Simulation summary

monoclinic LaRuPbSi in P21/m
functional: HSE06
density of states within about 0.2 eV of the Fermi level: 0.299 states/eV per atom
shear modulus (Hill average): 54.93 GPa
Young's modulus (Hill average): 139.4 GPa
Poisson's ratio (Hill average): 0.269
longitudinal speed of sound in a polycrystal: 4.419 km/s
transverse speed of sound in a polycrystal: 2.482 km/s

Sc4RuNi2Zn in R-3m
functional: TM
remark: doubtful: the k-mesh, or the interpolation on it, may be too coarse
density of states within about 0.2 eV of the Fermi level: 0.599 states/eV per atom

hexagonal LaPtPdIn in P63mc
functional: MACE-MPA-0 (machine-learned potential)
lowest optical phonon at the zone centre (negative if imaginary): 44.23 cm⁻¹

hexagonal Ir2Te in P63/mmc, in the unit cell of Pt2Te
functional: HSE06
density of states within about 0.2 eV of the Fermi level: 0.822 states/eV per atom

monoclinic Y3GaSe2 in C2/m
functional: MGGAC
density of states within about 0.4 eV of the Fermi level: 0.336 states/eV per atom

T-phase BiFeO3, -1.2% strain applied along the [110] axis
functional: r²SCAN+rVV10
largest spin moment on one atom: 3.933 μB
energy relative to the unstrained cell: 1.281 meV/atom
uniaxial stress, positive in tension: -2.508 GPa
measured: unstrained BiFeO3 (R3c): ordered moment 3.75 μB (for Fe)

tetragonal Rb2AgBr7 in I4/mmm
functional: HSE06
energy of formation: -0.9 eV/atom

monoclinic C4O6 in P21/c
functional: mBEEF
median energy of the optical transitions: 10.66 eV